Calculated properties

SnPt$_{7}$Si$_{2}$ (I4/mmm) / DFT-r2SCAN / ε$_{2}$^inter(0.5 eV) 33 / ε$_{2}$^inter(0.75 eV) 43 / ε$_{2}$^inter(1 eV) 32 / ε$_{2}$^inter(1.25 eV) 29 / ε$_{2}$^inter(1.5 eV) 30 / ε$_{2}$^inter(2 eV) 24